DFT results

monoclinic ZrSn₃TeS₇ (Pm)
functional: MACE-MPA-0 (machine-learned potential)
remark: doubtful: it includes the strain energy of another functional's geometry
ΔE_mix vs. P2/m ZrSn₃S₈ and P2/m ZrSn₃Te₈: 8.109 meV/atom